DFT results

## Nb2CBi2 in R-3m, (0001) surface
BEEF-vdW, on RPBE's structures results
ΔE_ads of H* (DFT, BEEF-vdW): 1.12 eV

## langasite-type Ca3Ga3NbSi2O14
r²SCAN results
density: 4.12 g cm⁻³
formation energy ΔEcp relative to the most competing phases: 11 meV/atom
E_coh per atom: 5.90 eV per atom
experiment: density = 4.15 g/cm³ (langasite type, single crystal, 298 K)

## trigonal SrBi2O6 in P-31m, #162
GGA-PBEsol results
total magnetic moment per atom: 0.00 Bohr magnetons per atom

## triclinic Ba2MoO5 in P1, #1
HSE results
calculated energy gap: 3.91 eV

## orthorhombic Nb3B4(001) surface in Immm, #71
RPA, on RPBE's structures results
E_ads^RPA(CO): -2.57 eV

## Pt3P2S8 in P-3m1
r²SCAN results
V/N: 25.2 A^3/atom

## YAlO3 in Pnma
r2SCAN+rVV10 results
total magnetic moment per atom: 0.00 Bohr magnetons per atom

## Fe5Ni3 in Cmmm, neutral Fe vacancy
r²SCAN results
vacancy-induced Δμ_tot: -2.23 μB

## trigonal BiCo2O6 in P-31m, #162
GGA-PBEsol results
weighted surface energy γ̄ (Wulff shape): 0.854 J/m2
flatness of the Wulff construction: 1.43
elongation of the crystal's equilibrium form: 1
Wulff crystal sphericity: 0.89
nanoparticle formation energy (size 5 nm): -0.980 eV per atom

## Chevrel-phase Mo3Se4(21-31) surface
r²SCAN results
surface energy γ: 0.40 J/m2

## Sb4Te3Se3 in R3m
optB86b-vdW results
formation energy from the elements: -0.20 eV per atom

## ScSbS3 in Pnma, (001) surface
r2SCAN+rVV10 results
surface energy γ: 0.23 J/m2

## rhombohedral NaBiTe2 in R-3m, #166
r²SCAN results
mean sound velocity (Debye average): 1.88 km s⁻¹
maximum speed of sound in any direction: 3.34 km s⁻¹
min. single-crystal sound speed (all directions): 1.46 km s⁻¹
polycrystalline acoustic impedance: 18.2 MRayl
Cahill minimum thermal conductivity κ_min at 300 K: 0.34 W m⁻¹ K⁻¹

## monoclinic Ir8As23S in Pm, #6
HSE results
calculated energy gap: 0.76 eV

## half-Heusler MnCoSb
r²SCAN results
V/N: 16.7 A^3/atom

## LaNi2Rh3 in Cmmm
r²SCAN results
remark: the magnetic order is undecided
total magnetic moment per atom: 0.00 Bohr magnetons per atom

## CsCl-type TmIr
r²SCAN results
remark: 4f moments left out; the magnetic order is undecided
total magnetic moment per atom: 0.00 Bohr magnetons per atom

## Ti3GaC2 in P63/mmc, interstitial Zn
r²SCAN results
binding energy of a single interstitial Zn atom: -0.58 eV
voltage for inserting one zinc atom: -0.29 V
relaxation volume of one Zn interstitial: 10.1 Å^3
change in total cell magnetisation on addition of one zinc atom: 0.00 μB

## monoclinic Hf2Zr2Co2In5 in P2/m, #10
r²SCAN results
shear modulus G: 63 GPa
Young modulus: 156 GPa

## orthorhombic SmCrGeO5(130) surface in Pbam, #55
r2SCAN+U results
surface energy γ: 1.63 J/m2

## chalcopyrite Ga0.5Al0.5P
r²SCAN results
total magnetic moment per atom: 0.00 Bohr magnetons per atom

## zinc-blende MgSe, As_Mg defect
the study of a defect (r2SCAN+rVV10, against HSE06's band edges) results
defect formation energy for a midgap Fermi level, minimized over the allowed atomic chemical potentials: 1.40 eV

## monoclinic LiGe3AsTe5 in Cm, #8
r2SCAN+rVV10 results
V/N: 26.4 A^3/atom

## trigonal Ta3C2(01-17) surface in P-3m1, #164
RPBE results
hydrogen adsorption energy calculated with the RPBE functional: -1.103 eV

## Zr5AlSn3 in P63/mcm
r²SCAN results
bulk elastic modulus: 113 GPa

## La4ON3 in Cmmm
r²SCAN results
total magnetic moment per atom: 0.00 Bohr magnetons per atom

## orthorhombic ordered Cd0.75Zn0.25O(210) surface in Pmn21, #31
r²SCAN results
surface energy γ: 0.92 J/m2

## SrIn6 in P4/nbm
r2SCAN+rVV10 results
remark: with most of the surface rearranged
elongation of the crystal's equilibrium form: 1.16
flatness of the Wulff construction: 1
fractional area of the dominant set of symmetry-equivalent faces on the Wulff polyhedron: 37 %
weighted surface energy γ̄ (Wulff shape): 0.694 J/m2
nanoparticle formation energy (size 5 nm): -0.146 eV per atom
Wulff crystal sphericity: 0.97

## orthorhombic ScZn11Al in Imm2, #44
r²SCAN results
density: 6.81 g cm⁻³
formation energy ΔEcp relative to the most competing phases: -1 meV/atom
E_coh per atom: 1.99 eV per atom
density of states at the Fermi level: 0.23 per eV per atom

## orthorhombic MnPt5 in Cmmm, #65
r²SCAN results
bulk elastic modulus: 239 GPa

## palmierite-type Ba3Nb2O8 in R-3m, #166
r2SCAN+rVV10 results
bulk elastic modulus: 78 GPa

## triclinic Sc7W12MoO48 in P1, #1
r²SCAN results
remark: the magnetic order is undecided
total magnetic moment per atom: 0.04 Bohr magnetons per atom